| Crystal | Symmetry | System | Functional | Remark | Result |
|---|---|---|---|---|---|
| CaMn8S16 | P-3m1 | - | r²SCAN+rVV10 | - | average on-site force constant of Ca 78 N/m; average on-site force constant of Mn 187 N/m; average on-site force constant of S 115 N/m |
| Cu2AuF8 | P-1 | - | r²SCAN+rVV10 | - | mean vibrational wavenumber of the Cu sublattice 242 cm^-1; mean vibrational wavenumber of the Au sublattice 143 cm^-1; mean vibrational wavenumber of the F sublattice 303 cm^-1 |
| ScMn2Si2 | I4/mmm | - | PBEsol | - | current-weighted carrier mean free path ℓ (300 K) 6.8 nm; current spin polarisation magnitude abs(P) 0.0 % |
| LiGdCl4 | I4_1/a | at 300 kelvin | r2SCAN | - | cubic anharmonic force as a percentage of the harmonic force at classical thermal displacements 20; 4ph percentage of the scattering rate of heat-carrying modes 9; percent of lattice heat conduction due to interband phonon tunneling 16 |
| YAlGe | Cmcm | - | r2SCAN | - | Tc (μ* = 0.10) 0.00 K; Tc (μ* = 0.16) 0.00 K |
| Sc2O2S | P6_3/mmc | electrons | r²SCAN + spin-orbit coupling | - | 600 K Seebeck coefficient when doped to 1e+18 carriers per cubic centimeter -620 uV/K; 600 K Seebeck coefficient when doped to 1e+19 carriers per cubic centimeter -422 uV/K; 600 K Seebeck coefficient when doped to 1e+20 carriers per cubic centimeter -230 uV/K; 600 K Seebeck coefficient when doped to 1e+21 carriers per cubic centimeter -78 uV/K |
| NaSrP | P-62m | - | r²SCAN+rVV10 and r²SCAN | - | maximum TSM electromechanical coupling k² 0.5 %; maximum e31,f 0.17 C m⁻²; maximum piezoelectric energy-harvesting figure of merit (FOM) 0.21 GPa |
| Al6Ge5 | R-3c | - | r2SCAN | - | rms vibrational amplitude of aluminum in the c direction at 298 K 0.106 angstrom; rms thermal displacement of Al atoms normal to the c axis at 298 K 0.104 angstrom; rms vibrational amplitude of germanium in the c direction at 298 K 0.090 angstrom; rms thermal displacement of Ge atoms normal to the c axis at 298 K 0.095 angstrom |
| Be2Sn2As3P | C2 | - | r2SCAN | - | mean vibrational wavenumber of the Be sublattice 465 cm^-1; mean vibrational wavenumber of the Sn sublattice 141 cm^-1; mean vibrational wavenumber of the As sublattice 176 cm^-1; mean vibrational wavenumber of the P sublattice 291 cm^-1 |
| chalcopyrite CdSnP2 | - | - | HSE06 + spin-orbit coupling | - | undoped electrical conductivity over relaxation time along the a axis at 900 K 0.0020 ×10¹⁸ per Ω m s; intrinsic σ/τ along c at 900 K 0.0021 ×10¹⁸ per Ω m s |
| Hf2TlC | P63/mmc | - | r2SCAN | without LO-TO splitting | highest-frequency Γ mode without LO–TO splitting 597 cm^-1 |
| Sr2CuF6 | Cmce | - | r2SCAN | - | Sr rms displacement from equilibrium along a, ⟨u_a²⟩^(1/2), at 298 K 0.090 angstrom; rms displacement of Sr along the b axis at 298 K 0.085 angstrom; rms vibrational amplitude of strontium in the c direction at 298 K 0.085 angstrom; Cu rms displacement from equilibrium along a, ⟨u_a²⟩^(1/2), at 298 K 0.081 angstrom; rms displacement of Cu along the b axis at 298 K 0.102 angstrom; rms vibrational amplitude of copper in the c direction at 298 K 0.102 angstrom |
| Cu8O7 | Cm | at 600 kelvin | r2SCAN | - | lattice component of thermal conductivity (κl) 4.2 W m-1 K-1; phonon thermal conductivity of the isotopically pure crystal 4.2 W m-1 K-1; lattice thermal conductivity at a grain size of 100 nm 3.5 W m-1 K-1; lattice component of thermal diffusivity 1.2 mm²/s; heat capacity at constant volume (Cv) 3.50 MJ/(m³ K); heat-capacity-weighted relative anharmonic linewidth (% of phonon frequency) 4.8 |
| alpha-Al2O3 | - | O 1s core level | HSE06 | - | binding energy relative to the valence band maximum 527.19 eV |
| Ag2Al2Te3Se | C2 | - | r²SCAN+rVV10 and r²SCAN | signs depend on the cell's orientation | d14 coefficient -2.0 pC/N; d16 coefficient -3.7 pC/N; d21 coefficient -3.4 pC/N; d22 coefficient -0.6 pC/N; d23 coefficient 3.7 pC/N; d25 coefficient 2.8 pC/N |
| KVO(PO4) | P2_12_12_1 | - | r²SCAN+U and HSE06 | - | second-order elastic constant C11 72.9 GPa; second-order elastic constant C12 17.9 GPa; second-order elastic constant C13 22.6 GPa; second-order elastic constant C22 56.3 GPa; second-order elastic constant C23 40.2 GPa; second-order elastic constant C33 74.2 GPa |